crystal & symmetry & functional & remark & adsorption energy of H less that of OOH by RPBE [eV] \\
\hline
Cu$_2$SnTe$_2$Se & Imm2 & RPBE & relaxed again to a volume 9% larger than its try's & -3.68 \\
Pd$_3$PtSe$_4$ & P4$_2$/m & RPBE & - & -4.03 \\